a freestanding Hf0.5Zr0.5O2 membrane with (110) faces and 6 cation layers, derived from the tetragonal P42/nmc polymorph (3 H2O adsorbed on each side of the slab per 26 Å² cell, Hf and Zr on alternating planes, indexed to a 3.6 × 3.6 × 5.2 Å bulk cell) was studied in HSE06 on r²SCAN+rVV10 geometries (remark: the same calculation in r2SCAN+rVV10 missed its lab check; the bare film is only metastable), where its energy change from the bare film (per H2O taken up, negative if favorable) equals -1.198 eV.
Within PBEsol on r²SCAN+rVV10 geometries, a free-standing (100) film of 6 cation layers cut from polar orthorhombic (Pca21) ZrO2 (polar axis c, with 1 HF taken up on each face per 26 Å² cell) (remark: not checked against measurements; the bare film is only metastable) is found to have an energy change from the bare film (per HF taken up, negative if favorable) of -2.244 eV.
a freestanding HfO2 membrane with (011) faces and 6 cation layers, derived from the polar oIII polymorph (Pca2_1) (1 O²⁻ relocated to the positive face from the negative face for every 74 Å², 1 by 2 surface cell, polar direction parallel to c) was studied in r²SCAN+rVV10 (remark: not checked against measurements; the bare film is only metastable), where its energy change from the bare film (per pair of charges put on the faces, negative if favorable) equals -2.285 eV and its change in ionisation energy from the bare film (from the bulk band edge, mean of both faces) equals -0.04 eV.